DFT results

formula & space group & system & method & result \\
\hline
intermetallic V4Rh4Pd5 & No. 87 & - & r2SCAN with spin–orbit coupling & m_L(Rh) with spins along the c direction 0.025 μ_B; orbital contribution to the Rh magnetic moment with spins oriented along the a axis 0.024 μ_B \\
Ba3AlSb3 (barium aluminum antimonide) & No. 64 & CB electrons & HSE06 with spin–orbit coupling & Seebeck coefficient S at T = 600 K and doping concentration 1e+21 cm⁻³ -60 μV/K \\
intermetallic Y10Mg3Ru & No. 194 & - & r²SCAN & absolute value of eQV_zz/h at the ruthenium nucleus 113 MHz; Ru NQR frequency ν_NQR (highest line) 33.9 MHz \\
intermetallic MnFeSn4 & No. 97 & - & r2SCAN with spin–orbit coupling & magnetocrystalline anisotropy K 0.046 MJ/m³; magnetic anisotropy energy (MAE) 0.017 meV per magnetic atom \\